According to DFT (r2SCAN), Zr$_9$Pd$_{11}$ [I4/m] has a Zr-4d N(E$_F$) per eV per Zr atom of 1.07 and a Pd-4d N(E$_F$) per eV per Pd atom of 0.19.
According to r2SCAN+rVV10, Na$_2$AgSnCl$_6$ [R3] has an Ag-4d N(E$_F$) per eV per Ag atom of 0.16, a Sn-5s N(E$_F$) per eV per Sn atom of 1.04, a Sn-5p N(E$_F$) per eV per Sn atom of 0.015 and a Cl-3p N(E$_F$) per eV per Cl atom of 0.26.
According to DFT (r2SCAN), NbNiP8 [P-31c] has a Nb-4d N(E$_F$) per eV per Nb atom of 0.93, a Ni-3d N(E$_F$) per eV per Ni atom of 0.17 and a P-3p N(E$_F$) per eV per P atom of 0.14.
According to r2SCAN+rVV10, La4Bi2AsSe [P2/m] has a Se-4p N(E$_F$) per eV per Se atom of 0.039.
At the DFT (r2SCAN) level, TiFe$_6$Al$_5$ [C2/m] shows a Ti-3d N(E$_F$) per eV per Ti atom of 0.33, a Fe-3d N(E$_F$) per eV per Fe atom of 0.82 and an Al-3p N(E$_F$) per eV per Al atom of 0.13.
According to DFT (r2SCAN), Y$_2$Pt$_3$AuSn$_4$ [P-4m2] has an Y-4d N(E$_F$) per eV per Y atom of 0.64, a Pt-5d N(E$_F$) per eV per Pt atom of 0.21, an Au-5d N(E$_F$) per eV per Au atom of 0.095, a Sn-5s N(E$_F$) per eV per Sn atom of 0.047 and a Sn-5p N(E$_F$) per eV per Sn atom of 0.29.
According to DFT (r2SCAN), MoRh$_3$Ga$_2$ [P4/mmm] has a Mo-4d N(E$_F$) per eV per Mo atom of 1.03, a Rh-4d N(E$_F$) per eV per Rh atom of 0.49, a Ga-4s N(E$_F$) per eV per Ga atom of 0.024 and a Ga-4p N(E$_F$) per eV per Ga atom of 0.11.
At the DFT (r2SCAN) level, CaAu2Bi [Fm-3m] shows a Ca-3d N(E$_F$) per eV per Ca atom of 0.34, an Au-5d N(E$_F$) per eV per Au atom of 0.090, a Bi-6s N(E$_F$) per eV per Bi atom of 0.051 and a Bi-6p N(E$_F$) per eV per Bi atom of 0.74.
At the DFT (r2SCAN) level, IrCuZn [P3m1] shows an Ir-5d N(E$_F$) per eV per Ir atom of 1.18, a Cu-3d N(E$_F$) per eV per Cu atom of 0.14 and a Zn-3d N(E$_F$) per eV per Zn atom of 0.014.
At the DFT (r2SCAN) level, Zr4RhZn [I422] shows a Zr-4d N(E$_F$) per eV per Zr atom of 1.04, a Rh-4d N(E$_F$) per eV per Rh atom of 0.29 and a Zn-3d N(E$_F$) per eV per Zn atom of 0.022.
According to DFT (r2SCAN), Ba$_3$CaSn$_3$ [Cmcm] has a Ba-5d N(E$_F$) per eV per Ba atom of 0.10, a Ca-3d N(E$_F$) per eV per Ca atom of 0.10, a Sn-5s N(E$_F$) per eV per Sn atom of 0.008 and a Sn-5p N(E$_F$) per eV per Sn atom of 0.098.
At the DFT (r2SCAN) level, Sr$_2$Zn$_3$Al$_4$Si [P-4m2] shows a Sr-4d N(E$_F$) per eV per Sr atom of 0.33, a Zn-3d N(E$_F$) per eV per Zn atom of 0.010, an Al-3p N(E$_F$) per eV per Al atom of 0.32 and a Si-3p N(E$_F$) per eV per Si atom of 0.18.
According to DFT (r2SCAN), YPdP [P2$_1$/m] has an Y-4d N(E$_F$) per eV per Y atom of 0.15, a Pd-4d N(E$_F$) per eV per Pd atom of 0.089 and a P-3p N(E$_F$) per eV per P atom of 0.072.
According to DFT (r2SCAN), La2Cu3Zn6 [P-62m] has a La-5d N(E$_F$) per eV per La atom of 1.26, a La-4f N(E$_F$) per eV per La atom of 0.12, a Cu-3d N(E$_F$) per eV per Cu atom of 0.093 and a Zn-3d N(E$_F$) per eV per Zn atom of 0.009.
At the DFT (r2SCAN) level, MgRuIrO$_6$ [P-31c] shows a Ru-4d N(E$_F$) per eV per Ru atom of 0.55, an Ir-5d N(E$_F$) per eV per Ir atom of 1.25 and an O-2p N(E$_F$) per eV per O atom of 0.30.
According to DFT (r2SCAN), Y$_3$PtAl$_5$ [P-62m] has an Y-4d N(E$_F$) per eV per Y atom of 0.44, a Pt-5d N(E$_F$) per eV per Pt atom of 0.097 and an Al-3p N(E$_F$) per eV per Al atom of 0.15.